DFT results

| Formula | Symmetry | Functional | Remark | Formation energy [eV per atom] |
|---|---|---|---|---|
| HfSnO₄ | P2₁/c, monoclinic | DFT (PBE) | - | -2.57 |
| Be₃CdTe₄ | P4̄3m, cubic | DFT (PBEsol) | - | -0.30 |
| Ga₆P₅As | C222, orthorhombic | WC | - | -0.38 |
| Co₃Fe₂Mn | Pmmm, orthorhombic | DFT (PBEsol) | doubtful | 0.04 |